HSE06 ΔSCF on r²SCAN+rVV10 geometries gives a C atom (bonded to H, O and 2 C) of intact adsorbed AlMe2(OiPr) on clean m-HfO2(-111) (coverage 0.76 per nm²) (remark: not checked against measurements) a core-level C 1s binding-energy shift (relative to C bonded to H, O and 2 C in gaseous AlMe2(OiPr)) of -0.04 eV.